formula & space group & functional & result \\
\hline
CuAgB2S4 & I-4 & r2SCAN & static dielectric constant 9 \\
In₃Ga₃PAs₅ & #25 & PBEsol & lowest optical phonon at the zone centre (negative if imaginary) 45.19 cm⁻¹ \\